Computed values

ordered In2Te2Se0.5S0.5 in Pc was studied in r2SCAN+rVV10, where its density-of-states mass of the electrons equals 0.17 mₑ, its electron mass in the lightest direction equals 0.17 mₑ, its electron mass in the heaviest direction equals 0.19 mₑ, its electrons' distance to the next band at their edge equals 0.19 eV, its density-of-states mass of the holes equals 1.06 mₑ and its hole mass in the lightest direction equals 0.40 mₑ.
Within r2SCAN+rVV10, Rb2NaScCl6 in Fm-3m is found to have a density-of-states mass of the electrons of 12.36 mₑ, an electron mass in the lightest direction of 3.90 mₑ, an electron mass in the heaviest direction of 3.90 mₑ, an electrons' distance to the next band at their edge of 0.00 eV, a density-of-states mass of the holes of 8.18 mₑ and a hole mass in the lightest direction of 2.13 mₑ.
SrBe2N2 in I4/mcm was studied in r2SCAN+rVV10, where its density-of-states mass of the electrons equals 0.49 mₑ, its electron mass in the lightest direction equals 0.24 mₑ, its electron mass in the heaviest direction equals 0.70 mₑ, its electrons' distance to the next band at their edge equals 1.34 eV, its density-of-states mass of the holes equals 6.61 mₑ and its hole mass in the lightest direction equals 1.67 mₑ.
AgMnIO6 in P312 was studied in r2SCAN+U, where its density-of-states mass of the electrons equals 0.41 mₑ, its electrons' least distance to the next band, among the states near their edge equals 1.56 eV, its electron mass in the lightest direction equals 0.50 mₑ, its electron mass in the heaviest direction equals 1.28 mₑ, its electrons' distance to the next band at their edge equals 1.68 eV and its density-of-states mass of the holes equals 1.55 mₑ.
CuTeSeCl in P2_1/c was studied in r2SCAN+D4, where its density-of-states mass of the electrons equals 1.56 mₑ, its electrons' least distance to the next band, among the states near their edge equals 0.00 eV, its electron mass in the lightest direction equals 0.74 mₑ, its electron mass in the heaviest direction equals 5.76 mₑ, its electrons' distance to the next band at their edge equals 0.48 eV and its density-of-states mass of the holes equals 3.94 mₑ.
Within r²SCAN, Cs2AgSnCl5 in Ima2 is found to have a density-of-states mass of the electrons of 2.05 mₑ, an electron mass in the lightest direction of 0.51 mₑ, an electron mass in the heaviest direction of 9.47 mₑ, an electrons' distance to the next band at their edge of 0.18 eV, a density-of-states mass of the holes of 0.72 mₑ and a hole mass in the lightest direction of 0.70 mₑ.
Within r²SCAN, CsBiO2 in C2/c is found to have a density-of-states mass of the electrons of 1.751 mₑ, an electron mass in the lightest direction of 0.748 mₑ, an electron mass in the heaviest direction of 1.207 mₑ, an electrons' distance to the next band at their edge of 0.76 eV, a density-of-states mass of the holes of 4.503 mₑ and a hole mass in the lightest direction of 1.331 mₑ.
Rb2ZrV2O8 in P-3 was studied in r²SCAN, where its density-of-states mass of the electrons equals 4.19 mₑ, its electron mass in the lightest direction equals 1.41 mₑ, its electron mass in the heaviest direction equals 38.79 mₑ, its electrons' distance to the next band at their edge equals 0.00 eV, its density-of-states mass of the holes equals 20.19 mₑ and its hole mass in the lightest direction equals 14.09 mₑ.
Within r²SCAN, Li2SiS3 in Cmc21 is found to have a density-of-states mass of the electrons of 1.63 mₑ, an electron mass in the lightest direction of 0.51 mₑ, an electron mass in the heaviest direction of 0.86 mₑ, an electrons' distance to the next band at their edge of 0.50 eV, a density-of-states mass of the holes of 2.71 mₑ and a hole mass in the lightest direction of 0.86 mₑ.
PbSnI4 in P2/m was studied in r²SCAN, where its density-of-states mass of the electrons equals 0.44 mₑ, its electron mass in the lightest direction equals 0.28 mₑ, its electron mass in the heaviest direction equals 1.37 mₑ, its electrons' distance to the next band at their edge equals 0.73 eV, its density-of-states mass of the holes equals 1.40 mₑ and its hole mass in the lightest direction equals 0.72 mₑ.
demicheleite-(Br) (BiSBr) in Pnma was studied in r2SCAN+rVV10, where its density-of-states mass of the electrons equals 1.41 mₑ, its electron mass in the lightest direction equals 0.27 mₑ, its electron mass in the heaviest direction equals 1.40 mₑ, its electrons' distance to the next band at their edge equals 0.32 eV, its density-of-states mass of the holes equals 2.46 mₑ and its hole mass in the lightest direction equals 1.06 mₑ.
Within r2SCAN+rVV10, Li3AgBr4 in Pm-3m is found to have a density-of-states mass of the electrons of 0.28 mₑ, an electron mass in the lightest direction of 0.28 mₑ, an electron mass in the heaviest direction of 0.28 mₑ, an electrons' distance to the next band at their edge of 2.10 eV, a density-of-states mass of the holes of 3.28 mₑ and a hole mass in the lightest direction of 0.58 mₑ.
montroydite (HgO) in Pnma was studied in r²SCAN, where its density-of-states mass of the electrons equals 2.61 mₑ, its electron mass in the lightest direction equals 0.59 mₑ, its electron mass in the heaviest direction equals 3.67 mₑ, its electrons' distance to the next band at their edge equals 1.72 eV, its density-of-states mass of the holes equals 4.76 mₑ and its hole mass in the lightest direction equals 0.78 mₑ.
AgAlO2 in Pna21 was studied in r²SCAN, where its density-of-states mass of the electrons equals 0.391 mₑ, its electron mass in the lightest direction equals 0.342 mₑ, its electron mass in the heaviest direction equals 0.468 mₑ, its electrons' distance to the next band at their edge equals 3.57 eV, its density-of-states mass of the holes equals 5.236 mₑ and its hole mass in the lightest direction equals 1.956 mₑ.
Within r2SCAN+rVV10, Sc4N2S3 in C2/m is found to have a density-of-states mass of the electrons of 2.78 mₑ, an electron mass in the lightest direction of 0.50 mₑ, an electron mass in the heaviest direction of 15.46 mₑ, an electrons' distance to the next band at their edge of 1.21 eV, a density-of-states mass of the holes of 1.12 mₑ and a hole mass in the lightest direction of 0.32 mₑ.
Within r²SCAN, Cd2SiS4 in I-4 is found to have a density-of-states mass of the electrons of 0.27 mₑ, an electron mass in the lightest direction of 0.26 mₑ, an electron mass in the heaviest direction of 0.32 mₑ, an electrons' distance to the next band at their edge of 0.86 eV, a density-of-states mass of the holes of 2.96 mₑ and a hole mass in the lightest direction of 0.77 mₑ.